At the r²SCAN+rVV10 level, Be/Ge co-substituted wurtzite AlN with cation-site fractions of 4.17% Be and 4.17% Ge (σ = 0, single SQS configuration, Al₄₄Be₂Ge₂N₄₈) shows an ε_⊥(0) relative to c at fixed strain of 7.97 and a c-axis static dielectric constant, strain-clamped of 9.36. At the r²SCAN+rVV10 level, the band of the O-H stretch of weakly hydrogen-bonded OH bonded to Hf and three Mg (2 modes per cell) at the reacting site after the step O-H* + HfCl4 → O-HfCl3* + HCl on hydroxylated MgO(111), with 13.1 bridging OH per nm² (0.9 nm² surface cell) (remark: not checked against measurements; the product may have lower forms) shows an integrated IR absorption intensity per cell, polarised along the surface normal of 3.6 km/mol. At the HSE06 ΔSCF on r²SCAN geometries level, an In atom (with a share of the trapped electrons; neighbours O at 2.06, 2.14, 2.20 and 2.28 Å; nearest metal In at 2.74 Å; 3.97 Å from the defect) at interstitial H (charge -1; as a hydroxyl; nearest metals In at 2.6 Å, Ga at 2.7 Å, In at 2.8 Å, In at 2.9 Å and In at 2.9 Å) in amorphous indium gallium zinc oxide with an atomic ratio of In:Ga:Zn = 2:2:1 (remark: not checked against measurements; a learned potential made the glass; the structure isn't a minimum in HSE06; metals trap two of the electrons, and in HSE06 such forms are almost never as stable as charge +1; includes a lasting rearrangement of the glass; without the cell's charged background, about 0.2 eV higher per unit of positive charge) shows an indium 3d core-level binding energy minus its mean value in the film without defects of -0.33 eV. According to r²SCAN on r²SCAN+rVV10 geometries, one Ar atom in amorphous TiO2 (at one cell's bottleneck, centred 1.16 Å from the nearest atom of the undisturbed glass, closest contact Ar to Ti 2.50 Å) (remark: not checked against measurements; a learned potential made the glass; bonds of the glass change; the gas only turns or shifts at the saddle; the barrier is only a lower bound for its path; a lower path may be missing) has an E_a for permeation (highest transition state on the easiest route through the glass vs. the free gas) of 4.64 eV and an activation energy for diffusion, from the most stable site to the top of the easiest path through the glass of 3.47 eV. According to PBEsol on r²SCAN+rVV10 geometries, a vacuum-separated ZrO₂ (010) slab containing 8 cation planes and constructed from the non-centrosymmetric orthorhombic structure (space group Pca2_1) (polar axis [001], F-substituted surfaces, 2 O per 27 Å² on each face exchanged for 2 F apiece) (remark: not checked against measurements) has a surface energy (mean of both faces, relative to the crystal and free HF and H2O at 0 K) of -1.00 J/m², a ΔE vs. bulk m-phase (P21/c) and free HF and H₂O at 0 K of -157.1 meV per cation, an E(parent bulk) − E(monoclinic P21/c bulk) of 52.3 meV per cation, a reaction energy relative to the bare film per O replaced by 2 F, consuming HF and releasing H₂O (negative if favorable) of -2.268 eV and a magnitude of the vacuum potential step across the slab of 0.00 eV. According to PBEsol (partly with r²SCAN force constants) + T-matrix and Boltzmann transport, Feᵢ in 4H-silicon carbide (4H host, 1×10²⁰ defects per cm³ in charge state -2, scattering by free electrons and holes omitted) (remark: the same calculation in r2SCAN missed its lab check on dopants that give free carriers; the defect's scattering is probably a little low; from a small supercell, whose images affect the defect strongly) has a ⟨τ_ph-def⁻¹⟩ at 2 THz of 0.53 ns⁻¹, a ⟨τ_ph-def⁻¹⟩ at 3 THz of 3.3 ns⁻¹, a ⟨τ_ph-def⁻¹⟩ at 4 THz of 14 ns⁻¹, a ⟨τ_ph-def⁻¹⟩ at 6 THz of 150 ns⁻¹, a ⟨τ_ph-def⁻¹⟩ at 8 THz of 150 ns⁻¹ and a ⟨τ_ph-def⁻¹⟩ at 12 THz of 72 ns⁻¹. According to transition-state theory on rev-vdW-DF2//r²SCAN+rVV10, the reaction Mo(NtBu)2(NMe2)2 → Mo(NtBu)(NMe2)2* + NtBu* (Mo(NtBu)2(NMe2)2 = bis(tert-butylimido)bis(dimethylamido)molybdenum) at a full inhibitor layer of butanethiol (bound by BuSH → C4H9S* + ½ H2; 5.9 per nm²), less one molecule per cell, on clean molybdenum (110) surface (1.54 nm² surface unit cell, gas-phase pressure of 10 Pa) (remark: not checked against measurements; a surface atom is drawn up, over an unknown barrier; from a constrained structure, not a true saddle; its electronic state is in doubt; with estimated vibrations) has a base-10 logarithm of the unimolecular rate constant from the adsorbed state in s⁻¹ at 250 °C of -54.9. According to harmonic transition-state theory on rev-vdW-DF2, the reaction RhF6* + Zn* → RhF5* + ZnF* on Rh(111) (remark: this method missed its lab check on barriers; the path may rise further; only an estimate, as no saddle converged) has a log10(k_rev/s⁻¹) at 300 °C, per site at unit coverages of -3.3. At the DFT (LDA) level, Sc-substituted wurtzite GaN (25% cation-site substitution) ((0001)-oriented film at +2% biaxial strain, single Ga₃₆Sc₁₂N₄₈ special quasirandom structure) (remark: not checked against measurements) shows an a lattice parameter of 3.304 Å and a lattice parameter c of 5.049 Å. At the DFT-PBEsol level, rutile TiO₂ with 1 Al_Ti and 1 H_i per 8-f.u. cell (most stable arrangement found, (110)-oriented film, 0% in-plane biaxial strain, P1 symmetry, axes of the ideal rutile cell, a ≤ b) (remark: not checked against measurements) shows a unit cell parameter a of 4.526 Å, a lattice parameter b of 4.648 Å, a c of 2.935 Å, a volume per formula unit of 30.87 Å3 and a maximum deviation of the cell angles from 90° of 0.8 deg. At the DFT (r2SCAN) level, Cu impurity at the Σ7 (321)[-111] symmetric tilt grain boundary of face-centered cubic Al (replacing Al at the most compressed boundary site, coverage of one solute atom per 1.19 nm²) (remark: this method missed its lab check) shows a ΔE_seg (bulk Al substitutional reference, negative = exothermic segregation) of 0.03 eV. According to ωB97X-D3(BJ), gaseous SnMe3 (name: trimethyltin) has a Hirshfeld charge q(Sn) of 0.37 e, a Hirshfeld charge per methyl ligand of -0.12 e, a Hirshfeld atomic spin population of tin of 0.73 and a Hirshfeld spin population of each methyl group bound to the central atom of 0.09.